rock-salt cadmium oxide was studied in LDA, where its N(E) within ~0.2 eV of E$_{F}$ equals 0.211 states/eV per atom and its average v$_{F}$ equals 2.370 10⁵ m/s.
black P (Cmce) (-1.5% uniaxial strain along [100]) was studied in r²SCAN+D3(BJ), where its N(E) within ~0.2 eV of E$_{F}$ equals 0.017 states/eV per atom, its strain energy equals 2.610 meV/atom and its stress along the uniaxial loading direction (positive for tension) equals -2.902 GPa.